Calculated properties

[r2SCAN+U] monoclinic CdCo4VO8 (Cm, No. 8): formation energy = -1.48 eV atom⁻¹
[r2SCAN+rVV10] trigonal Sr2PoBr2 (P-3m1, No. 164): magnetic moment = 0.00 μ_B/atom
[DFT-PBE] rhombohedral K2Cr5S8 (R-3m, No. 166): max. atomic moment = 3.58 μB, volume magnetization μ_0M = 0.59 T, unsigned degree of spin polarisation at E_F = 100 %, lowest energy among non-FM spin configurations, referenced to FM = 20 meV per magnetic atom
[r2SCAN+U] tetragonal MgV2O6 (magnesium metavanadate) (I4/mmm, No. 139): magnetic moment = 0.00 μ_B/atom